Calculations on Cd-site Hg (site 4 of 4) in Cd4MgS3Se2 (Cm, monoclinic) (1 out of 16) with evGW@r2SCAN yield a calculated widest gap near the Fermi level of 2.206 eV and a calculated gap between filled and empty levels of 2.206 eV. Calculations on PdMgF6 (R-3, rhombohedral) with HSE06 yield a calculated widest gap near the Fermi level of 4.170 eV and a calculated gap between filled and empty levels of 4.170 eV. Calculations on Al3In2BAs6 (Cm, monoclinic) with HSE06 yield a calculated widest gap near the Fermi level of 1.083 eV and a calculated gap between filled and empty levels of 1.083 eV. With HISS, we obtain for Sn-site Ga in a sheet of HfSn2F8 (1 out of 8) a calculated widest gap near the Fermi level of 3.203 eV, a calculated gap between filled and empty levels of 3.203 eV, a net spin moment of the cell of 1 μB and a largest spin moment on one atom of 0.239 μB. With DD-r2SCANH, we obtain for Ti-site Hf in ilmenite nickel titanium oxide (1 out of 8) (remark: not the ground state) a calculated widest gap near the Fermi level of 3.639 eV, a calculated gap between filled and empty levels of 3.639 eV, a net spin moment of the cell of 16 μB and a largest spin moment on one atom of 1.724 μB. Calculations on Ba-site Hf in TaLaBa2O6 (R-3, rhombohedral) (1 out of 8) with SOGGA yield a calculated widest gap near the Fermi level of 3.302 eV and a calculated gap between filled and empty levels of 0.211 eV. Calculations on Cs4Au2AsBi (Amm2, orthorhombic) with LC-ωPBE yield a calculated widest gap near the Fermi level of 5.992 eV and a calculated gap between filled and empty levels of 5.992 eV. Calculations on a neutral vacant Pd site in a sheet of palladium selenite (cell size N_atoms = 40) with HSE06 yield a calculated widest gap near the Fermi level of 1.611 eV, a calculated gap between filled and empty levels of 0.260 eV, a net spin moment of the cell of 2 μB and a largest spin moment on one atom of 0.345 μB.